Simulation summary

formula; space group; theory; remark; lowest zone-centre optic mode frequency (negative when imaginary) [1/cm]
SrCaHf2O6; Imm2; GGA-PBEsol; doubtful: two programs disagree under PBEsol; 29.35